First-principles data

At the DFT-HSE06 level, Si on C's site next to Si on C's site in 4H-SiC (P63mc) (in its lowest form at each charge) (remark: not checked against measurements) shows a lowest principal value of the elastic dipole (positive if it expands the crystal) (charge 0) of 40.4 eV, a middle principal value of the elastic dipole (positive if it expands the crystal) (charge 0) of 45.8 eV and a highest principal value of the elastic dipole (positive if it expands the crystal) (charge 0) of 47.0 eV.
According to DFT-r2SCAN, a beryllium–vacancy defect pair (Be_Ga–Va_Ga) in α-GaN (in its lowest form at each charge) (remark: the spin is unsure; not checked against measurements) has a lowest principal value of the elastic dipole (positive if it expands the crystal) (charge -1, Fermi level at the valence band top) of -7.5 eV, a middle principal value of the elastic dipole (positive if it expands the crystal) (charge -1, Fermi level at the valence band top) of -5.0 eV and a highest principal value of the elastic dipole (positive if it expands the crystal) (charge -1, Fermi level at the valence band top) of -3.8 eV.
At the DD-r2SCAN level, an aluminum–silicon defect pair (Al_Ge–Si_Ge) in rutile GeO2 (P42/mnm, No. 136) (in its lowest form at each charge) (remark: not checked against measurements) shows a lowest principal value of the elastic dipole (positive if it expands the crystal) (charge -1, Fermi level at the valence band top) of -10.9 eV, a middle principal value of the elastic dipole (positive if it expands the crystal) (charge -1, Fermi level at the valence band top) of -8.0 eV and a highest principal value of the elastic dipole (positive if it expands the crystal) (charge -1, Fermi level at the valence band top) of -5.2 eV.
According to HSEsol, an yttrium–zinc defect pair (Y_Al–Zn_Al) in alpha-Al2O3 (in its lowest form at each charge) (remark: the supercell may bias an open shell's anisotropy; not checked against measurements) has a lowest principal value of the elastic dipole (positive if it expands the crystal) (charge 0) of 20.6 eV, a middle principal value of the elastic dipole (positive if it expands the crystal) (charge 0) of 29.1 eV and a highest principal value of the elastic dipole (positive if it expands the crystal) (charge 0) of 35.0 eV.
At the DFT-HSE06 level, a silicon–strontium defect pair (Si_Zr–Sr_Zr) in monoclinic ZrO2 (in its lowest form at each charge) (remark: not checked against measurements) shows a lowest principal value of the elastic dipole (positive if it expands the crystal) (charge -2, Fermi level at the valence band top) of 16.1 eV, a middle principal value of the elastic dipole (positive if it expands the crystal) (charge -2, Fermi level at the valence band top) of 20.3 eV and a highest principal value of the elastic dipole (positive if it expands the crystal) (charge -2, Fermi level at the valence band top) of 29.6 eV.
At the DFT-HSE06 level, an oxygen–titanium defect pair (O_N–Ti_Al) in wurtzite AlN (in its lowest form at each charge) (remark: not checked against measurements) shows a lowest principal value of the elastic dipole (positive if it expands the crystal) (charge 0) of 2.4 eV, a middle principal value of the elastic dipole (positive if it expands the crystal) (charge 0) of 8.6 eV and a highest principal value of the elastic dipole (positive if it expands the crystal) (charge 0) of 11.5 eV.
At the DD-r2SCAN level, a gallium–sodium defect pair (Ga_Si–Na_i) in alpha-quartz SiO2 (P3221, No. 154) (in its lowest form at each charge) (remark: not checked against measurements) shows a lowest principal value of the elastic dipole (positive if it expands the crystal) (charge 0) of 2.6 eV, a middle principal value of the elastic dipole (positive if it expands the crystal) (charge 0) of 4.2 eV and a highest principal value of the elastic dipole (positive if it expands the crystal) (charge 0) of 10.4 eV.
At the DD-r2SCAN level, a boron–fluorine defect pair (B_Be–F_O) in alpha-BeO (in its lowest form at each charge) (remark: not checked against measurements) shows a lowest principal value of the elastic dipole (positive if it expands the crystal) (charge 0) of -2.1 eV, a middle principal value of the elastic dipole (positive if it expands the crystal) (charge 0) of 4.1 eV and a highest principal value of the elastic dipole (positive if it expands the crystal) (charge 0) of 20.8 eV.
According to DD-r2SCAN, N on C's site next to S on C's site in C (Fd-3m) (in its lowest form at each charge) has a lowest principal value of the elastic dipole (positive if it expands the crystal) (charge +1, Fermi level at the valence band top) of 16.5 eV, a middle principal value of the elastic dipole (positive if it expands the crystal) (charge +1, Fermi level at the valence band top) of 16.5 eV and a highest principal value of the elastic dipole (positive if it expands the crystal) (charge +1, Fermi level at the valence band top) of 49.2 eV.
At the DFT-r2SCAN level, a gold–boron defect pair (Au_Si–B_Si) in diamond cubic Si (in its lowest form at each charge) (remark: the spin is unsure; the pair may not be bound) shows a lowest principal value of the elastic dipole (positive if it expands the crystal) (charge -1, Fermi level at the valence band top) of -9.1 eV, a middle principal value of the elastic dipole (positive if it expands the crystal) (charge -1, Fermi level at the valence band top) of -9.1 eV and a highest principal value of the elastic dipole (positive if it expands the crystal) (charge -1, Fermi level at the valence band top) of -6.7 eV.
At the DD-r2SCAN level, an interstitial boron atom (B_i) in zinc-blende CdTe (F-43m, No. 216) (in the lowest form on its migration path) (remark: not checked against measurements) shows a lowest principal value of the elastic dipole (positive if it expands the crystal) (charge +3, Fermi level at the valence band top) of 15.6 eV, a middle principal value of the elastic dipole (positive if it expands the crystal) (charge +3, Fermi level at the valence band top) of 15.6 eV and a highest principal value of the elastic dipole (positive if it expands the crystal) (charge +3, Fermi level at the valence band top) of 17.4 eV.
At the DFT-HSE06 level, a fluorine–scandium defect pair (F_O–Sc_Mg) in cubic MgO (Fm-3m, No. 225) (in its lowest form at each charge) (remark: the supercell may bias an open shell's anisotropy; not checked against measurements) shows a lowest principal value of the elastic dipole (positive if it expands the crystal) (charge +1, Fermi level at the valence band top) of 7.4 eV, a middle principal value of the elastic dipole (positive if it expands the crystal) (charge +1, Fermi level at the valence band top) of 7.9 eV and a highest principal value of the elastic dipole (positive if it expands the crystal) (charge +1, Fermi level at the valence band top) of 10.2 eV.